Simulation summary

At the r2SCAN level, MgNi₄Zn₈ (I4/mmm) shows an interband part of Im ε(ω) at a photon energy of 0.5 eV of 34, an interband part of Im ε(ω) at a photon energy of 0.75 eV of 14, an interband part of Im ε(ω) at a photon energy of 1 eV of 9.7, an interband part of Im ε(ω) at a photon energy of 1.25 eV of 13, an interband part of Im ε(ω) at a photon energy of 1.5 eV of 13 and an interband part of Im ε(ω) at a photon energy of 2 eV of 14.
At the r2SCAN level, Na2CrVSe4 (P2/m) shows an electron effective mass m* of 0.58 m_e.
At the r2SCAN+rVV10 shifted to the HSE06 gap level, GaTeSe₂ (P1) shows a theoretical excess of the optical onset over the energy gap of 0.13 eV, a direct absorption onset at α = 10 μm⁻¹ of 2.45 eV, an α_direct at λ = 589 nm of 6.2 per μm and an ideal solar cell efficiency for a 0.5 μm thick absorber with direct absorption only of 29.2 %.
According to r2SCAN, Sc₄NiZnGa₂ (R3̄m) has an enthalpy of formation of -0.56 eV atom⁻¹.
According to r2SCAN+rVV10, La₆SiAs₂Se₃ (C2/m) has an ε1 at 633 nm of 5.6 and an imaginary part of the dielectric function at 633 nm of 4.4.
According to HSE06, Cs2CaYbBi2 (P-4m2) has a theoretical band gap Eg of 1.48 eV.
According to r2SCAN, Sn₅AsP₄ (Immm) has a Sn 5s PDOS at EF (states/eV/Sn atom) of 0.14, a Sn 5p PDOS at EF (states/eV/Sn atom) of 0.19, an As 4s PDOS at EF (states/eV/As atom) of 0.025, an As 4p PDOS at EF (states/eV/As atom) of 0.24 and a P 3p PDOS at EF (states/eV/P atom) of 0.24.
According to r2SCAN, Ba₃Sc₂O₆ (I4/mmm) has a pressure derivative of the band gap of 10.6 meV/GPa, a theoretical volume deformation potential of the band gap aV of -1.08 eV, a theoretical hydrostatic deformation potential of the lowest direct gap (dE/d ln V) of -1.08 eV and a bulk modulus −V(∂P/∂V) of 102 GPa.
At the r2SCAN level, V₃Ag (Cmmm) shows an ωp of 3.95 eV, a vF,rms of 3.04 ×10⁵ m/s, a ρ0λ product of 10.7 ×10⁻¹⁶ Ω m², a minimum plasma energy ħω_p of 3.25 eV, a max. plasma freq. of 4.47 eV and a ρ0λ along the best axis of 7.94 ×10⁻¹⁶ Ω m².
According to r2SCAN+U, SrCaCu₂F₈ (I4̄) has a size of the Ca NMR quadrupolar coupling CQ of 0.360 MHz and a max. NQR freq. (Ca) of 0.077 MHz.
According to GW (G0W0 from r2SCAN), BaMgSe₂ (Cmcm) has a theoretical band gap Eg of 3.63 eV.
At the r2SCAN level, KBrO₄ (Pnma) shows an electron effective mass along the b axis of 0.74 m_e, a me*[001] of 0.82 m_e and an effective mass of electrons along the crystallographic a axis of 0.99 m_e.